* monoclinic hafnium oxide, substitutional As on the Hf site, total magnetic moment 1 μB for q = -4 and 0 μB for q = -5: HSE06 (remark: it has rearranged away from the named sites; one charge is never the lowest (negative U)) E(4−/5−) - E$_{VBM}$ 4.60 eV, E$_{CBM}$ - E(4−/5−) 1.12 eV
* substitutional tungsten on the sulfur sublattice of an unsupported 2H-WS$_{2}$ monolayer at 4% tensile biaxial strain: r²SCAN+rVV10 (remark: such values missed their lab check) E(+/0) - E$_{VBM}$ -0.07 eV, E$_{CBM}$ - E(+/0) 1.08 eV, defect level ε(+1/0) with respect to the vacuum level -5.76 eV, E(0/−) - E$_{VBM}$ 1.07 eV, E$_{CBM}$ - E(0/−) -0.06 eV, defect level ε(0/-1) with respect to the vacuum level -4.62 eV
* 3R-molybdenum disulfide, substitutional P on the S site, at the 3a Wyckoff position with 3 Mo nearest neighbours, average distance 2.40 Å: DD-RSH-CAM (remark: may be too deep; this method missed its lab check) E(0/−) - E$_{VBM}$ 0.14 eV, E$_{CBM}$ - E(0/−) 1.24 eV
* baddeleyite (zirconia), substitutional S on the O site, oxygen site having 3 zirconium neighbours, mean distance 2.09 Å, excess of spin-up over spin-down worth 0 μB at charge +2 and 1 μB at charge +1: r2SCAN (remark: it has rearranged away from the named sites; one charge is never the lowest (negative U); this method missed its lab check) E(2+/+) - E$_{VBM}$ 1.78 eV, E$_{CBM}$ - E(2+/+) 2.38 eV
* rhombohedral lanthanum aluminate in R$\bar{3}$c, No. 167, substitutional Ru on the Al site: r²SCAN with HSE06 band edges (remark: not converged with the cell's size; less sure for a partly filled d or f shell; r2SCAN misplaces the host's 4f levels; the carriers may be the host's own; a charge may not be stable; the host's gap may be too narrow) E(3+/2+) - E$_{VBM}$ 0.39 eV, E$_{CBM}$ - E(3+/2+) 4.93 eV
* 2H-WSe2 in P63/mmc, interstitial H: G0W0 from r²SCAN + r²SCAN+rVV10 relaxation energies (remark: not converged with the cell's size; not checked against measurements) E(+/0) - E$_{VBM}$ 1.17 eV
* 4H-SiC in P63mc, P on C's site next to a vacancy of C, in its lowest form at each charge: r2SCAN (remark: its two charges lie on unlike sites or axes; not checked against measurements) E(+/−) - E$_{VBM}$ 1.86 eV, pressure coefficient of the (+1/-1) charge transition level with respect to the valence band edge 4 meV/GPa, ∂(E$_{CBM}$ − ε(+1/-1))/∂P -2 meV/GPa
* alpha-Si3N4 in P31c, Se on N's site, on the 6c site with 3 Si neighbours at a mean 1.73 Å: r²SCAN with HSE06 band edges (remark: an unsure finite-size correction; a charge may not be stable; the host's gap may be too narrow; this method missed its lab check) E(2−/3−) - E$_{VBM}$ 5.02 eV, E$_{CBM}$ - E(2−/3−) 1.11 eV
* zinc-blende Si$_{0.5}$Ge$_{0.5}$, Fe at an interstitial site, ordered compound, not a random alloy, M$_{tot}$(q = +1) = 3 μB, M$_{tot}$(q = 0) = 2 μB: r2SCAN (remark: this method missed its lab check) E(+/0) - E$_{VBM}$ 0.13 eV, E$_{CBM}$ - E(+/0) 0.65 eV
* monoclinic IGZO (InGaZnO$_{4}$) in P2/m, No. 10, F at an interstitial site, ordered cation arrangement, most stable geometry at each charge q: DD-r²SCAN (remark: the same atoms are lower as another defect; not checked against measurements) E(+/0) - E$_{VBM}$ 0.99 eV, pressure coefficient of the (+1/0) charge transition level with respect to the valence band edge -20 meV/GPa, ∂(E$_{CBM}$ − ε(+1/0))/∂P 43 meV/GPa
* β-gallium oxide in C2/m, No. 12, H at an interstitial site: r²SCAN with HSE06 band edges + a hydrogenic model with r²SCAN's band mass (remark: a lower state may be missing; the host's gap may be too narrow) E(+/0) - E$_{VBM}$ 4.17 eV, E$_{CBM}$ - E(+/0) 0.03 eV
* hafnon (hafnium silicate), O-site vacancy, total magnetic moment 0 μB for q = +2 and 1 μB for q = +1: DD-r²SCAN (remark: one charge is never the lowest (negative U)) E(2+/+) - E$_{VBM}$ 4.32 eV, E$_{CBM}$ - E(2+/+) 4.26 eV
* O_Te + V_Te (same atomic plane) in a free-standing 2H-MoTe$_{2}$ ML: r²SCAN+rVV10 (remark: such values missed their lab check) E(−/2−) - E$_{VBM}$ 1.75 eV, E$_{CBM}$ - E(−/2−) -0.58 eV, defect level ε(-1/-2) with respect to the vacuum level -3.32 eV
* low quartz (silica), substitutional Pt on the Si site, total magnetic moment 1 μB for q = -3 and 0 μB for q = -4: HSE06 (remark: one charge is never the lowest (negative U); an unsure charge correction) E(3−/4−) - E$_{VBM}$ 7.16 eV, E$_{CBM}$ - E(3−/4−) 0.66 eV
* extra Ga atom in amorphous hydrogenated SiC (SiC:H) containing 42% H, ground-state site in each structural model, averaged over models: r2SCAN (remark: not checked against measurements; the glass is a bond-switching model) E(+/0) - E$_{VBM}$ 1.15 eV